AgCu₂Au [P3m1, No. 156], (101̄0) in-plane biaxial strain of +1.2% | PBEsol | mean atomic volume 14.5 Å3/atom
CuPt-ordered InGaSb2 [R3m], -1.2% biaxial strain in the (0001) plane | PBE | mean atomic volume 32.7 Å3/atom
CdZn₄S₅ [I4̄m2, No. 119] | MACE-MPA-0 (machine-learned potential) | mean atomic volume 21.3 Å3/atom
C₃Si₅ [P3m1, No. 156] | GFN1-xTB (tight binding) (remark: doubtful: it relaxed to a cell whose proportions differ from the given one's by over 8%) | mean atomic volume 13.5 Å3/atom
SnBi [Cmce, No. 64], -0.75% uniaxial strain parallel to [010] | PBE | mean atomic volume 30.2 Å3/atom
BaAlSiH [P3m1, No. 156], (0001) in-plane biaxial strain of -0.5% | revPBE | mean atomic volume 21.6 Å3/atom
TaNb₃N₄ [Cmmm, No. 65] | PBE | mean atomic volume 10.8 Å3/atom
MoAg [Cmmm], -2% biaxial strain in the (100) plane | MACE-MPA-0 (machine-learned potential) | mean atomic volume 16.4 Å3/atom
GeSiSb₂O [Cc, No. 9], +2% uniaxial strain parallel to [001] | PET-OMat-S (machine-learned potential) | mean atomic volume 26.1 Å3/atom
rhombohedral trinickel carbide | PW91 | mean atomic volume 9.9 Å3/atom
ScIn2GaO6 [R3], -3% biaxial strain in the (0001) plane | MACE-MPA-0 (machine-learned potential) | mean atomic volume 11.6 Å3/atom
Zr3TiO8 [C222], -2.25% biaxial strain in the (100) plane | PBEsol | mean atomic volume 13.3 Å3/atom